DFT results

According to DD-r2SCANH, Sn substituting for Pb in MgPbBr4 in P2/m (1 in 4) has a calculated widest gap near the Fermi level of 4.350 eV and a calculated gap between filled and empty levels of 4.350 eV.
According to r2SCAN meta-GGA, a neutral Vac_Au center in Hf₃IrAu₂Al₃ in P31m, #157 (27-atom supercell) has a mean outward shift of the defect site's first shell of neighbours of 0.008 Å and a largest shift of a host atom of 0.054 Å.
At the rMS-RPBEl level, BaAu₂Sn in R3̄m, #166 (remark: doubtful: it includes the strain energy of another functional's geometry) shows a formation energy of -0.61 eV/atom.
According to HISS, a neutral Cu_Ga center (5-fold site) in La₂Cu₄Ga₃Sn in P4̄m2, #115 (30-atom supercell) has a density of states within about 0.4 eV of the Fermi level of 0.408 states/eV per atom.
At the PBEsol+DMFT level, a Ge_Ga center in Rh₃NiGa₂ in P4/mmm, #123 (1 in every 8 substituted) shows a largest lasting moment of a d shell in the paramagnet of 0.697 μB and a largest instantaneous moment of a d shell of 1.191 μB.
According to HSE06 hybrid DFT, rutile germanium dioxide has an onset of strong absorption (10 per μm) of 6.058 eV, a reflectance at 589 nm of 9.721 %, a refractive index at 589 nm of 1.906, an extinction coefficient at 589 nm of 0.000, a refractive index at 193 nm of 2.120 and an extinction coefficient at 193 nm of 0.208. In the lab, GeO2 (P42/mnm) shows a refractive index of 2.05 (tetragonal, rutile).
According to r2SCAN meta-GGA, a Ti_Hf center in HfMn in Fd3̄m, #227 (1 in every 12 substituted) (remark: doubtful: two programs disagree under PBEsol) has a largest spin moment on one atom of 3.311 μB.
According to r2SCAN meta-GGA, MgYPdAu (110) in F4̄3m, #216 (7.2 Å thick) has a mean distance to the nearest neighbour of 2.842 Å, a distance between the film's outermost nuclei of 4.914 Å and a shortest distance between two atoms of 2.751 Å.
At the DFT-LDA level, a Ni_Pd center in SrMg₄Pd₂ in P4₂/mnm, #136 (1 in every 8 substituted) (remark: doubtful: it includes the strain energy of another functional's geometry) shows a substitution energy of 1.44 eV.
At the HSE12s level, the (100) surface of Nb2NiGe2 in C2/m (17.1 Å film) shows a density of states within about 0.2 eV of the Fermi level of 0.326 states/eV per atom.
According to HSE12, a sheet of Sn5S6Se4 has an ionization energy of 6.96 eV.
According to DFT (PBEsol), a neutral Vac_Pt center (site 2 of 4) in Zr₂Pt₉Sn in P4/mmm, #123 (24-atom supercell) has a density of states within about 0.4 eV of the Fermi level of 0.242 states/eV per atom.